First-principles data

Ba3TiS5(001) (I4/mcm) with a MgAl2O4(100) (Fd-3m) overlayer was studied in r²SCAN+rVV10 with HSE06 band edges, where its band offset VBM(MgAl2O4) − VBM(Ba3TiS5) equals -3.82 eV and its band offset CBM(MgAl2O4) − CBM(Ba3TiS5) equals 1.25 eV.